First-principles data

A neutral Zn interstitial in MgCdZn2O4 (P1) (32-atom cell) was studied in DFT (PBEsol), where its maximum host-atom displacement equals 1.165 angstrom.

Mg6SnZnO8 (C2/m) was studied in DFT (PBE), where its ΔEf equals -2.20 eV per atom.